At the LDA level, Nb2Mn3Sn (R-3m) shows a calculated band gap of 0.00 eV.